Calculated properties

Hf6MoAl (space group I4/mmm), (100) surface, 11.3 Å film by DFT-HSE06 => work function φ 4.06 eV
Co, (0001) film, about 10 Å thick by DFT-r2SCAN => work function φ 5.02 eV
(11-20) rhombohedral BaLaTe2 surface (space group R-3m), 4.6 Å film by r²SCAN+rVV10 => work function φ 2.41 eV
PdNi, (11-20) film, about 8 Å thick, with Pt for the outermost Pd by HSE03 => work function φ 4.71 eV